DD-PBE0 on HSE06 geometries predicts that Al on Si's site next to a vacancy of Si in diamond cubic Si [Fd-3m] (charge -2, spin 1/2, about C2h symmetry, nucleus: Si with 4 Si at 2.35 to 2.36 Å, 3.98 Å from the atom with the most spin, mean of 4 alike) has a net unpaired spin inside the atomic Voronoi polyhedron of 0.016 electrons.